First-principles data

MnCu (Pmma) (2 + 2 superlattice) was studied in PBEsol, where its mean distance from Cu to its 11 nearest neighbours equals 2.532 Å.